DFT results

compound & symmetry & case & method & remark & result \\
\hline
CoGaGe & Pnma & -1.5% biaxial strain in the (001) plane & BEEF-vdW & - & D(E) averaged from about 0.4 eV below to about 0.4 eV above E$_{F}$ 0.631 states/eV per atom; energy difference ΔE with respect to the unstrained lattice 3.544 meV atom⁻¹; half-trace of the in-plane stress tensor (compression negative) -2.279 GPa \\
La$_{4}$SnPbO$_{10}$ & P2/m & +4.5% uniaxial strain along [010] & DFT-HSE06 & - & computed band gap 2.52 eV \\
ZnSnF6 & R-3 & - & DFT-PBEsol & - & Hill shear modulus 24.73 GPa; polycrystalline Young's modulus (Hill) 54.70 GPa; elastic constant C$_{11}$ 47.05 GPa; elastic constant C$_{12}$ -8.76 GPa; elastic constant C$_{13}$ 23.28 GPa \\
Ga$_{4}$GeO$_{4}$ & Cmc2$_{1}$ & - & DFT-PBEsol & - & computed band gap 1.63 eV \\
NaPb$_{4}$Ta$_{3}$O$_{12}$ & Im-3m & on the lattice of NaBa4Ta3O12 & r2SCAN+rVV10 & - & m$_{e}$* 0.28 m_e \\
Hf$_{5}$Fe & C2/m & - & SevenNet-l3i5 (machine-learned potential) & without LO-TO splitting & highest Γ-point phonon frequency 224 cm⁻¹ \\
Sr$_{2}$ScIn$_{3}$O$_{8}$ & R-3m & - & DFT-PBEsol & - & Hill shear modulus 31.03 GPa; polycrystalline Young's modulus (Hill) 86.07 GPa; elastic constant C$_{11}$ 187.5 GPa; elastic constant C$_{12}$ 110.2 GPa; elastic constant C$_{13}$ 89.31 GPa \\
CrTi$_{2}$HfN$_{4}$ & R3m & - & OFR2 & - & D(E) averaged from about 0.2 eV below to about 0.2 eV above E$_{F}$ 0.317 states/eV per atom; DOS spin polarization near E$_{F}$ -22.18 %; maximum local spin moment 2.285 μB \\
Rb$_{2}$InBr$_{4}$Cl & I4mm & - & PET-OMat-S (machine-learned potential) & without LO-TO splitting & highest Γ-point phonon frequency 297 cm⁻¹ \\
MoCr$_{3}$Al$_{2}$C$_{2}$ & P3m1 & +1% biaxial strain in the (10-10) plane, other dimensions held & DFT-HSE06 & - & D(E) averaged from about 0.2 eV below to about 0.2 eV above E$_{F}$ 0.337 states/eV per atom; energy difference ΔE with respect to the unstrained lattice 3.644 meV atom⁻¹; half-trace of the in-plane stress tensor (compression negative) 5.139 GPa \\
SrCaSn$_{4}$ & P2/m & - & WC & - & atomic volume 31.1 Å³/atom \\
Y4PSe2O & P2/m & - & TPSS & - & D(E) averaged from about 0.2 eV below to about 0.2 eV above E$_{F}$ 0.383 states/eV per atom \\